Simulation summary

## Na5AsSe4Br2 (space group Amm2, orthorhombic)
a fit to the RPA's screening (on r²SCAN's bands) results
inverse range of the screening: 1.11 Å⁻¹

## CoTa2Si2 (space group C2/m, monoclinic)
r2SCAN results
bulk modulus: 230 GPa

## ScCuKTe3 (space group Cmcm, orthorhombic), (011) slab
r2SCAN results
remark: perhaps lowered by a distortion
surface energy: 0.28 J/m2

## ScInTe3 (space group Pnma)
DD-RSH-CAM with spin-orbit coupling results
calculated excess of the least direct gap over the band gap by DD-RSH-CAM: 0.32 eV